{"formula": "indium scandium oxide InScO3", "sg": "P3m1, No. 156", "case": "(11-20)-oriented surface, 10.1 Å film", "xc": "r2SCAN", "IP [eV]": 4.6}